First-principles data

amorphous form of InGaZnO4, Zn atom (bonded to 4 O; 3.61 Å from the defect) at an O vacancy holding two H (charge 0; as two H on metals; the missing O was bonded to 1 Ga and 2 Zn; nearest metals Zn at 1.5 Å, Zn at 2.7 Å, Zn at 2.8 Å, Zn at 3.5 Å and Ga at 3.5 Å) / HSE06 on r²SCAN geometries (remark: such values missed their lab check; a learned potential made the glass; the structure isn't a minimum in HSE06; includes a lasting rearrangement of the glass) / QCC C_Q for Zn-67: 26.3 MHz